First-principles data

crystal & symmetry & system & experimental value & method & remark & electron effective mass [m_e] \\
\hline
rutile SnO2 & P42/mnm & -2.25% biaxial strain in the (100) plane, other dimensions held & unstrained SnO2 (P42/mnm): electron mass = 0.3 m_e (density-of-states) & DFT-HSE06 & - & 0.25 \\
BaCs₂F₄ & I4/mmm & - & - & DFT-r2SCAN & - & 0.50 \\
SnPb₂SrTe₃S & Pm & +2% strain along [100], no Poisson relaxation & - & DFT-r2SCAN & - & 0.37 \\
Mg₃Cd₂Te₅ & I-4m2 & - & - & DFT-PBEsol & - & 0.13 \\
SiO2 & Cc & +1.5% shear strain between [010] and [001] & SiO2 (amorphous): electron mass = 0.5 m_e (film, tunnelling effective mass, thermally grown thin oxide, Fowler-Nordheim tunnelling) & WC & - & 1.55 \\
GeIBr₂ & C2/m & pressurized to 2 GPa & - & HSE06+D3 & - & 0.76 \\
C₂₀H₈O₂ & P2₁/c & - & - & r2SCAN+D3(BJ)-ATM & doubtful & 3.86 \\
C2N2Te3 & Pnma & - & - & HSE06+D3(BJ) & - & 0.64 \\
C₃₄H₂₀F₄O₂ & P-1 & pressurized to 3 GPa & - & r2SCAN+D3(BJ) & doubtful & 1.93 \\
MgCd2Zn4Te7 & R3m & -0.75% biaxial strain in the (0001) plane & - & DFT-PBEsol & - & 0.08 \\
BiTiBaNaO₆ & F-43m & biaxial ε_∥ = -1%, (001) plane & - & BLYP & doubtful & 0.35 \\
Li2AuTaSe2S2 & Fmm2 & on the lattice of Li2AgTaSe2S2 & - & r2SCAN+SOC & - & 0.39 \\